{"formula": "ZrTiSi2", "sg": "Pmm2", "case": "pressure: 15 GPa", "xc": "GGA-PBE", "relative change in volume ΔV/V0 [%]": -10.02}
{"formula": "BiTaSe4", "sg": "Cmmm", "xc": "rSCAN", "near-Fermi-level density of states (DOS, window half-width ≈ 0.2 eV) [states/eV per atom]": 0.167}
{"formula": "KLaRuO4", "sg": "I4mm", "xc": "r2SCAN meta-GGA", "total DOS at the Fermi energy [states/eV per atom]": 0.564}
{"formula": "TiSeTe", "sg": "Pm", "case": "using the MoSeTe cell parameters", "xc": "PBE+D3(BJ)", "near-Fermi-level density of states (DOS, window half-width ≈ 0.4 eV) [states/eV per atom]": 0.460}